{"formula": "niobium vanadium silicide (Nb₂VSi₂)", "sg": "P4/mbm", "xc": "DFT-HSE06", "theoretical Eg [eV]": 0.0}